DFT results

At the r2SCAN with HSE06's shift level, a-GeSiSbTe (atomic ratio Ge:Si:Sb:Te = 20:14:20:46) (remark: a learned potential made the glass) shows a refractive index at 1550 nm of 4.437.

According to r2SCAN with HSE06's shift, a-GeSbSe (atomic ratio Ge:Sb:Se = 14:18:68) (remark: a learned potential made the glass) has a refractive index at 1550 nm of 2.817.

At the r2SCAN with HSE06's shift level, amorphous Ge26In19Se55 (remark: a learned potential made the glass) shows a refractive index at 1550 nm of 3.252.

At the r2SCAN with HSE06's shift level, a-GeSiTe (atomic ratio Ge:Si:Te = 8:28:64) (remark: a learned potential made the glass) shows a refractive index at 1550 nm of 3.282.

At the r2SCAN with HSE06's shift level, a-GeSbSe (atomic ratio Ge:Sb:Se = 35:16:49) (remark: a learned potential made the glass) shows a refractive index at 1550 nm of 3.878.